Q: What does r2SCAN + SOC give for KLi2PSe4 (I-42m, No. 121)?
A: The valence split off energy is 0.21 eV, the valence spin splitting is 10 meV, the valence spin splitting coefficient α is 0.23 eV Å and the conduction spin splitting is 0.00 meV.